crystal & symmetry & case & functional & remark & result & expt. \\
\hline
orthorhombic perovskite YScO$_3$ & - & - & HSE & - & theoretical band gap 6.4 eV & YScO3 (phase not stated): band gap = 5.8 eV (film, co-sputtered on Ge) \\
ferrous molybdate & No. 2 & - & r²SCAN+U & - & mass density 5.33 g cm⁻³; ΔE vs. competing phases 6 meV/atom & FeMoO4 (β (MnMoO4 type, monoclinic), C2/m): density = 4.368 g/cm³ (X-ray density) \\
lanthanum aluminum titanium oxide (La$_5$Al$_3$Ti$_3$O$_{18}$) & #2 & (10-1) surface plane & r²SCAN & may be polar & surface energy σ 1.5 J/m^2 & - \\
Y$_2$Pd intermetallic & #140 & (110) surface plane & r²SCAN & - & surface energy σ 1.1 J/m^2 & - \\
sodium magnesium aluminum telluride (NaMg$_2$AlTe$_4$) & #111 & - & HSE & - & theoretical band gap 2.4 eV & - \\
Ta$_4$Ni$_3$Os$_3$Rh$_2$ intermetallic & #6 & (211) surface plane, spin polarization neglected & r²SCAN & - & surface energy σ 3.0 J/m^2 & - \\
Sr$_7$Si$_{21}$N$_{32}$ & #6 & - & G0W0 with spin-orbit coupling & - & theoretical band gap 4.3 eV & - \\
Ti$_2$Al$_3$ intermetallic & #12 & - & GGA-PBEsol & - & V/N 16 A^3/atom & - \\
Cs2MgCd2Te4 & Ibam & Na on Cd's site & r²SCAN+rVV10, against HSE06's band edges & - & defect donor level below the conduction band edge 2.28 eV; dopant acceptor ionisation energy from the valence-band edge 0.52 eV; deepest defect energy level (above the VBM or below the CBM, whichever is closer) 0.52 eV & - \\
WIr$_2$ intermetallic & #11 & - & r²SCAN & - & root mean square Fermi velocity 2.75 10⁵ m/s; a-axis plasma frequency 2.54 eV; b-axis plasma energy ħω_p 2.81 eV; plasma energy along the c direction 2.31 eV & - \\
Sc$_4$GeSe$_3$ & #139 & - & r²SCAN & - & surface energy for the energetically favored orientation and termination 0.61 J/m^2; Φ (lowest-energy face, lowest-energy termination) 3.23 eV & - \\
RbSr3Cu11CoO16 & Cm & - & HSE & - & theoretical band gap 1.6 eV & - \\
zirconium tantalum sulfide (ZrTaS$_4$) & #26 & - & rev-vdW-DF2 & - & interlayer slip barrier per unit area 1.16 meV/Å²; barrier height for layer gliding (at the higher-barrier gap where there are two) 1.16 meV/Å² & - \\
vanadium selenide (VSe$_5$) & #63 & - & r²SCAN+rVV10 & - & E$_f$ -0.4 eV atom⁻¹ & - \\
As2Te2S & R-3m & - & r²SCAN+rVV10 & - & E$_f$ 0.0 eV atom⁻¹ & - \\
Cu$_2$SeS & #33 & - & r²SCAN & - & mass density 5.31 g cm⁻³; ΔE vs. competing phases 35 meV/atom; E$_{coh}$ per atom 3.53 eV atom⁻¹; DOS(E$_F$) 0.72 per eV per atom & - \\
hafnium telluride (Hf$_2$Te) & #129 & - & r²SCAN & - & shear elastic modulus 30 GPa; Young's modulus (Y) 73 GPa & - \\
lanthanum tungsten nitride (LaWN$_3$) & #29 & - & HSE & - & magnetic moment 0.0 μB per atom & - \\
nickel manganese oxide (Ni$_3$MnO$_4$) & #221 & - & r²SCAN+U & - & V/N 10 A^3/atom & - \\
lutetium scandium oxide (LuScO$_3$) & #148 & - & r²SCAN & - & magnetic moment 0.0 μB per atom & - \\
PaCo3 & P63/mmc & - & r²SCAN & - & V/N 14 A^3/atom & - \\
TaNbC2 & P63/mmc & - & r²SCAN & - & bulk modulus K 325 GPa & - \\
magnesium vanadium oxide (Mg$_3$V$_9$O$_{16}$) & #115 & - & r²SCAN & the magnetic order is undecided & magnetic moment 0.0 μB per atom & - \\
Sr$_6$GeAsN$_2$ & #31 & - & r²SCAN & - & bulk modulus K 47 GPa & - \\